When the surface reaction Ir(CH₂CHCHCH₂)(ads) + O(ads) → Ir(ads) + CH₂CHCH(CH₂)O(ads) on Ir(100) is calculated with harmonic transition-state theory on rev-vdW-DF2 (remark: this method missed its lab check on barriers; the saddle is only one stage's, and another may be higher; DFT didn't follow the whole path), the log10 of the forward reaction rate per site in s⁻¹ at unit coverages and 200 °C is -6.4, the log10 of the forward reaction rate per site in s⁻¹ at unit coverages and 300 °C is -3.2, the log10 of the forward reaction rate per site in s⁻¹ at unit coverages and 400 °C is -0.9 and the 300 °C reverse rate constant per site at unit coverages, log10(k/s⁻¹) is 2.9.
We ran harmonic transition-state theory on rev-vdW-DF2 on the reaction Ru(C6H6)(chd)* → Ru(cyclo[CCHCHCHCHCH])(chd)* + H* on Ru(10-15) precovered with 5.9 NH per nm² (1.69 nm² cell, chd: 1,3-cyclohexadiene) (remark: this method missed its lab check on clean surfaces' barriers; the layer rearranges into a higher form than its reference, and a lower one may exist; the search may have missed a lower arrangement of the layer; may be too fast, as any rise to the separated fragments isn't counted) and found that its log10 of the forward rate coefficient in s⁻¹ at 200 °C is 8.0, its log10 of the forward rate coefficient in s⁻¹ at 300 °C is 8.9, its log10 of the forward rate coefficient in s⁻¹ at 400 °C is 9.5 and its log10 γ (reaction probability per gas-phase collision with the surface, no blocking by the layer, 300 °C) is 0.0.